{"compound": "Lu4S5O(100)", "space_group": "C2", "system": "19.6 Å thick film", "method": "HSE06+D3(BJ)", "electron affinity χ [eV]": 2.63}
{"compound": "Bi4SSeTe4", "space_group": "C2/m", "system": "sheet, number of layers: 2", "method": "r2SCAN+rVV10", "electron affinity χ [eV]": 4.55}
{"compound": "NaInSe2(11-20)", "space_group": "R-3m", "system": "6.0 Å thick film", "method": "HSE06@PBE", "electron affinity χ [eV]": 3.47}
{"compound": "ZnSnTe3(11-20)", "space_group": "R3m", "system": "8.4 Å thick film", "method": "PBE", "electron affinity χ [eV]": 4.45}
{"compound": "GeSSe", "space_group": "P3m1", "system": "sheet, 1L", "method": "HSE06", "remark": "doubtful", "electron affinity χ [eV]": 5.32}
{"compound": "SrCaTi2O6(100)", "space_group": "I-42m", "system": "5.5 Å thick film", "method": "r2SCAN", "electron affinity χ [eV]": 2.16}
{"compound": "SiGe2N4(010)", "space_group": "P2_1/m", "system": "6.0 Å thick film", "method": "HSE06@PBE", "electron affinity χ [eV]": 4.33}
{"compound": "Ga3AlN4(11-20)", "space_group": "P3m1", "system": "7.9 Å thick film", "method": "LDA", "electron affinity χ [eV]": 4.18}
{"compound": "SiC", "space_group": "Cm", "system": "(010) surface, 4.3 Å film", "method": "RPBE", "electron affinity χ [eV]": 4.56, "measured": "SiC (4H, P63mc): electron affinity 3.1 eV"}
{"compound": "Al2SeS", "system": "P_Se center in a sheet, sublattice concentration 1/9", "method": "HSE06", "electron affinity χ [eV]": 4.95}
{"compound": "InTeI", "space_group": "P2_1/c", "system": "sheet, number of layers: 2", "method": "PBE+D3(BJ)", "electron affinity χ [eV]": 4.58}
{"compound": "MoSSe", "space_group": "P-3m1", "system": "sheet, number of layers: 3", "method": "rev-vdW-DF2", "remark": "doubtful", "electron affinity χ [eV]": 4.11}
{"compound": "Cd2SSe(11-20)", "space_group": "P3m1", "system": "6.3 Å thick film", "method": "PBEsol", "electron affinity χ [eV]": 4.06}
{"compound": "NaMgAs(100)", "space_group": "P4/nmm", "system": "10.9 Å thick film", "method": "PBEsol", "electron affinity χ [eV]": 3.46}
{"compound": "Mg2AsCl(11-20)", "space_group": "R3m", "system": "6.5 Å thick film", "method": "PBEsol", "electron affinity χ [eV]": 3.99}
{"compound": "wurtzite aluminum nitride(10-10)", "space_group": "P6_3mc", "system": "13.5 Å thick film", "method": "PBE+D3", "electron affinity χ [eV]": 2.91, "measured": "AlN (P63mc): electron affinity 1.9 eV"}